DFT results

Crystal  Space group  Case  Method  Result
LaMn2P2  I4/mmm  double counting: fixed, kelvin: 600  r2SCAN+DMFT at 600 K with a fixed double counting  smaller of the magnetic-ion shares of the valence and conduction band edge states in DMFT, taken as 0 when no gap exists or a wide band sets it 0.00 %
hexagonal Mn6Si2B  P-62m, No. 189  -  PBEsol+DMFT at 600 K with a fixed double counting  smaller of the magnetic-ion shares of the valence and conduction band edge states in DMFT, taken as 0 when no gap exists or a wide band sets it 0.00 %; mean long-time local moment on manganese in dynamical mean-field theory 2.02 Bohr magnetons